{"compound": "amorphous SiO₂ film surface with an areal OH density of 4.1/nm²", "system": "reaction Ru(cymene)(chd) → Ru(cymene)* + chd (with further changes of bonds; Ru(cymene)(chd) = (1,3-cyclohexadiene)(p-cymene)ruthenium), 1.45 nm² cell", "method": "rev-vdW-DF2//r2SCAN+rVV10", "remark": "not checked against measurements; one patch of a glass that a learned potential made; other bonds change too; the slab has a lower form", "reaction energy (from the separated reactants to the separated products) [eV]": 1.05}
{"compound": "CaF₂(111) surface", "system": "reaction Ca* + 2 F* + SiCl4(g) → Ca vacancy + CaFCl(g) + SiFCl3(g) at a top Ca atom (originally bonded to 7 F), 1.52 nm² cell", "method": "r2SCAN+rVV10", "remark": "this method missed its lab check on which materials etch", "overall reaction energy per atom removed [eV]": 5.75}
{"compound": "gaseous Ni(MeCp)(allyl)", "system": "name: (allyl)(methylcyclopentadienyl)nickel", "method": "binary-encounter-Bethe (BEB) theory on Hartree-Fock orbitals with an ωB97M-V threshold", "remark": "not checked against measurements; its ionization threshold is unsure; Hartree-Fock's electronic state may differ from DFT's", "total electron-impact ionization cross section at 50 eV [Å²]": 20.3, "total electron-impact ionization cross section at 70 eV [Å²]": 22.0, "total electron-impact ionization cross section at 100 eV [Å²]": 22.0, "total electron-impact ionization cross section at 200 eV [Å²]": 18.4, "total electron-impact ionization cross section at 500 eV [Å²]": 11.4, "total electron-impact ionization cross section at 1000 eV [Å²]": 7.05}
{"compound": "AlN(101̄0) with one NH₂ adsorbed at each top-layer Al site and one H at each top-layer N site", "system": "F atom (in F5W; bonded to W) of the adsorbed product of the step N-H* + WF6 → N-WF5* + HF, coverage 1.08 per nm²", "method": "r2SCAN on r2SCAN+rVV10 geometries", "remark": "the product may have lower forms", "Bader charge of F (ground state) [e]": -0.68, "Bader charge of F (with the core hole, counting its charge) [e]": 0.03, "adsorbate's gain of Bader electrons with the core hole (which overstates the charge transfer)": 0.33}
{"compound": "near-interfacial oxygen vacancy in the Si₄O₅N₂/Si(001) system", "system": "1.5 Å into the amorphous Si4O5N2 from interface 1, at a site bonded to 2 Si", "method": "HISS", "remark": "one site in one model; shallow levels aren't counted", "stable charge across the gap of Si [e]": 0.00}
{"compound": "gaseous InOI", "system": "name: iodooxoindium", "method": "ωB97X-D3(BJ)", "harmonic wavenumber (mode 1 of 4 in ascending order) [cm-1]": 117, "harmonic wavenumber (mode 2 of 4 in ascending order) [cm-1]": 119, "harmonic wavenumber (mode 3 of 4 in ascending order) [cm-1]": 238, "harmonic wavenumber (mode 4 of 4 in ascending order) [cm-1]": 828}
{"compound": "an O vacancy with added H near the interface of La-doped HfO2/SiO2 on Si(001)", "system": "0.2 Å into the amorphous HfO2 from interface 2, the first interface of SiO2 with HfO2", "method": "HSE06", "remark": "one site in one model", "net spin moment (charge state +1) [μB]": 0.00, "length of the H atom's shortest bond, to Si (charge state +1) [Å]": 1.487, "intrinsic atomic orbital (IAO) charge of the H atom (charge state +1) [e]": -0.17}
{"compound": "free-standing (1̄11) slab of monoclinic (P21/c) HfO₂ with 5 cation layers", "system": "with 4 H2O taken up on each face per 44 Å² cell", "method": "r2SCAN+rVV10", "remark": "not checked against measurements; some molecules are loosely bound and turn easily; sensitive to the arrangement of H", "mean bond length of O bound to 3 cations (at the face with the lower vacuum level) [Å]": 2.11, "mean Bader charge of O bound to 3 cations (at the face with the lower vacuum level) [e]": -1.32, "mean bond length of O bound to 4 cations (at the face with the lower vacuum level) [Å]": 2.18, "mean Bader charge of O bound to 4 cations (at the face with the lower vacuum level) [e]": -1.35, "mean bond length of OH bound to 1 cation (at the face with the lower vacuum level) [Å]": 2.15, "mean Bader charge of OH bound to 1 cation (at the face with the lower vacuum level) [e]": -0.68}